With HSE06 on r2SCAN geometries, we obtain for an O atom (neighbours Ga at 1.77 Å (which has 3 O), Zn at 1.96 Å (4 O), Zn at 2.02 Å (4 O); 1.86 Å from the defect) at an O vacancy (charge +2; the missing O was bonded to 1 Ga and 2 Zn; nearest metals Zn at 2.0 Å, Ga at 2.0 Å, Zn at 2.5 Å, Zn at 3.2 Å and Ga at 3.2 Å) in amorphous Ga-Zn oxide (Ga:Zn = 1:5) (remark: such values missed their lab check; a learned potential made the glass) a ¹⁷O quadrupole coupling C_Q (eQV_zz/h) of 5.20 MHz and a quadrupolar asymmetry of 0.54.